Computed values

PBE0-D3(BJ)/SMD//B3LYP-D4 gives the Si–N bond-breaking reaction of the SiCN model cluster Si(CH3)(NH2)2-NHSiH3 with HF and H3PO4 in water (3 extra explicit H2O, [preassociated etchant] = 1 M, associative alternative to the lowest-energy path found) (remark: this method missed its lab check; ωB97M-V's Si-N barriers are far below those from measured etch rates) a Gibbs free energy of activation ΔG‡ at 25 °C for the greatest climb from the reactants or any previously reached minimum of 48.6 kJ/mol.

ωB97M-V/SMD//B3LYP-D4 gives the aqueous cleavage of the Si-N bond of SiF3-NHSiF3 (a cluster model of silicon nitride) by H3PO4 (3 further explicit waters, etchant at 1 mol/L, an alternative to the lowest path found, associative path) (remark: this method missed its lab check; ωB97M-V's Si-N barriers are far below those from measured etch rates) a Gibbs free energy of activation ΔG‡ at 25 °C for the greatest climb from the reactants or any previously reached minimum of 49.3 kJ/mol.

PBE0-D3(BJ)/SMD//B3LYP-D4 gives aqueous scission of the Si-Si bond in SiH(OH)-Si by water, assisted by H3PO4, on the edge of a 10-atom silicon cage terminated with H, a cluster model of Si (100) (associative pathway, 3 additional explicit waters, etchant concentration 1 mol/L) (remark: this method missed its lab check) a Gibbs free energy of activation ΔG‡ at 25 °C for the greatest climb from the reactants or any previously reached minimum of 94.3 kJ/mol and a log10(k_Eyring/s⁻¹) per bond at 25 °C with 1 mol/L etchant of -3.7.

ωB97M-V/SMD//B3LYP-D4 gives the HF-mediated oxidation of the Si-Si linkage of cluster Si(SiH3)2F-SiH3 (silicon model) by peracetic acid in H2O (stepwise oxidation by 1 molar preassociated etchant with 3 added explicit waters) (remark: this method missed its lab check) a Gibbs free energy of activation ΔG‡ at 25 °C for the greatest climb from the reactants or any previously reached minimum of 83.7 kJ/mol and a per-bond log10 TST rate (rate in s⁻¹) for 1 M preassociated etchant at T = 25 °C of -1.9.

LC-ωPBE-D3(BJ)/SMD//B3LYP-D4 predicts that the attack of aqueous F⁻, accompanied by NH4⁺, that breaks the Si–Si bond of the Si cluster model Si(SiH3)3-SiH3 (3 additional explicit water molecules, 1 M preassociated etchant, direct pathway without adduct formation) (remark: this method missed its lab check) has a Gibbs free energy of activation ΔG‡ at 25 °C for the greatest climb from the reactants or any previously reached minimum of 156.0 kJ/mol and a per-bond log10 TST rate (rate in s⁻¹) for 1 M preassociated etchant at T = 25 °C of -14.5.

PBE0-D3(BJ)/SMD//B3LYP-D4 predicts that the aqueous Si-Si cleavage reaction between NH3 and the Si(SiH3)2(OH)-SiH3 cluster model of silicon (associative pathway, 3 additional explicit waters, etchant concentration 1 mol/L) (remark: this method missed its lab check; rough, as its top isn't a saddle) has a Gibbs free energy of activation ΔG‡ at 25 °C for the greatest climb from the reactants or any previously reached minimum of 117.1 kJ/mol and a log10(k_Eyring/s⁻¹) per bond at 25 °C with 1 mol/L etchant of -7.7.

ωB97M-V/SMD//B3LYP-D4 gives the oxidation of the Si–Ge bond in SiH(GeH3)2-GeH3 (a cluster model of SiGe) by aqueous H2O2 in the presence of F⁻ (stepwise oxidation by 1 molar preassociated etchant with 3 added explicit waters) (remark: this method missed its lab check; ωB97M-V's barriers for Ge and SiGe are far above those from measured etch rates) a Gibbs free energy of activation ΔG‡ at 25 °C for the greatest climb from the reactants or any previously reached minimum of 110.2 kJ/mol and a per-bond log10 TST rate (rate in s⁻¹) for 1 M preassociated etchant at T = 25 °C of -6.5.

ωB97M-V/SMD//B3LYP-D4 predicts that the aqueous hydrolysis of the germanium model compound GeH2(GeH3)-GeH3 at the Ge-Ge bond (direct pathway with no adduct intermediate, in pure water, 6 extra water molecules treated explicitly) (remark: this method missed its lab check; rough, as its top isn't a saddle; ωB97M-V's barriers for Ge and SiGe are far above those from measured etch rates) has a Gibbs free energy of activation ΔG‡ at 25 °C for the greatest climb from the reactants or any previously reached minimum of 160.3 kJ/mol and a log10(k_Eyring/s⁻¹) per bond at 25 °C in pure water of -15.3.

ωB97M-V/C-PCM//B3LYP-D4 gives aqueous-phase scission of the germanium–silicon bond in Ge(SiH3)(OH)F-SiH3 (a molecular model for SiGe) by the F⁻ ion (associative pathway, 3 additional explicit waters, etchant concentration 1 mol/L) (remark: this method missed its lab check; B3LYP-D4 and ωB97M-V disagree, so the saddle may be misplaced; ωB97M-V's barriers for Ge and SiGe are far above those from measured etch rates) a Gibbs free energy of activation ΔG‡ at 25 °C for the greatest climb from the reactants or any previously reached minimum of 121.0 kJ/mol and a log10(k_Eyring/s⁻¹) per bond at 25 °C with 1 mol/L etchant of -8.4.

LC-ωPBE-D3(BJ)/SMD//B3LYP-D4 predicts that the aqueous Ga–P oxidation reaction between Cl2 and the Ga(OH)2(H2O)–PH2 molecular cluster model of GaP (1 M etchant, +3 explicit H2O, multi-step oxidation) (remark: this method missed its lab check; rough, as its top isn't a saddle; the metal has fewer neighbors than in many solids, so may react far more easily than its film; the metal may hold too few waters; ωB97M-V's barriers on metals are below measured ones) has a Gibbs free energy of activation ΔG‡ at 25 °C for the greatest climb from the reactants or any previously reached minimum of 6.4 kJ/mol and a log10(k_Eyring/s⁻¹) per bond at 25 °C with 1 mol/L etchant of 11.7.

PBE0-D3(BJ)/SMD//B3LYP-D4 predicts that the wet-etch step in which HF in water breaks the Ge-O bond of Ge(OH)3-OSiH3 (cluster model of the oxide formed on SiGe) (no explicit water beyond the model, etchant concentration 1 mol·L⁻¹, associative mechanism) (remark: this method missed its lab check) has a Gibbs free energy of activation ΔG‡ at 25 °C for the greatest climb from the reactants or any previously reached minimum of 73.4 kJ/mol and a log10(k_Eyring/s⁻¹) per bond at 25 °C with 1 mol/L etchant of -0.1.

LC-ωPBE-D3(BJ)/SMD//B3LYP-D4 gives the aqueous cleavage of the Si-O bond of Si(OH)2-O in the ring Si(OH)2O(SiH2O)3 (a cluster model of SiO2) by H3PO4 with H3O⁺ (3 further explicit waters, etchant at 1 mol/L, its parts already together, associative path) (remark: this method missed its lab check) a Gibbs free energy of activation ΔG‡ at 25 °C for the greatest climb from the reactants or any previously reached minimum of 63.4 kJ/mol and a per-bond log10 TST rate (rate in s⁻¹) for 1 M preassociated etchant at T = 25 °C of 1.7.

r²SCAN-D4/SMD//B3LYP-D4 predicts that the Si(NH2)3-H cluster modelling H-rich nitride or polysilazane, with its Si-H bond oxidized by H2O2 in aqueous solution (pathway other than the lowest located, oxidation via two or more elementary steps, 3 additional waters treated explicitly, 1 molar etchant) (remark: this method missed its lab check; the vibrations don't confirm a saddle) has a Gibbs free energy of activation ΔG‡ at 25 °C for the greatest climb from the reactants or any previously reached minimum of 59.2 kJ/mol.

LC-ωPBE-D3(BJ)/SMD//B3LYP-D4 predicts that the aqueous cleavage of the Si-H bond of Si-H at a corner of a ten-atom cage cut from silicon and capped with H, as on a (111) face (a cluster model of silicon) by NH2O⁻ (3 further explicit waters, etchant at 1 mol/L, an alternative to the lowest path found, associative path) (remark: this method missed its lab check) has a Gibbs free energy of activation ΔG‡ at 25 °C for the greatest climb from the reactants or any previously reached minimum of 122.1 kJ/mol.

ωB97M-V/C-PCM//B3LYP-D4 predicts that the aqueous oxidation of the Si-Si bond of SiH2(NH2)-SiH3 (a cluster model of silicon-rich nitride) by HO2⁻ (1 M etchant, +3 explicit H2O, multi-step oxidation) (remark: this method missed its lab check; probably overstates the barrier, as another protonated group would leave first) has an overall free-energy barrier ΔG‡ (25 °C, largest climb from the reactants or any earlier minimum, even an off-pathway one) of 37.9 kJ/mol and a log10(k_Eyring/s⁻¹) per bond at 25 °C with 1 mol/L etchant of 6.1.

PBE0-D3(BJ)/SMD//B3LYP-D4 predicts that the aqueous cleavage of the Si-O bond of Si(OH)3-OC(O)CH3 (a cluster model of deposited SiO2) by water (helped by H3PO4) (3 further explicit waters, etchant at 1 mol/L, associative path) (remark: this method missed its lab check) has a Gibbs free energy of activation ΔG‡ at 25 °C for the greatest climb from the reactants or any previously reached minimum of 39.6 kJ/mol and a log10(k_Eyring/s⁻¹) per bond at 25 °C with 1 mol/L etchant of 5.9.